Task: estimate the r2SCAN result for SnRhTi2 in P4/mmm.
Answer: Ti-site V_zz -2.19 ×10²¹ V/m², η of the EFG at Ti 0.04, absolute value of the nuclear quadrupole coupling constant of titanium 13.1 MHz, highest zero-field quadrupole resonance frequency of the Ti nuclei 2.80 MHz, Rh-site V_zz -6.19 ×10²¹ V/m² and η of the EFG at Rh 0.00